When the (11-20) surface plane of SnGe4S2Te3 (R3m) (6.1 Å thick) is calculated with LDA, the ionization potential is 5.19 eV.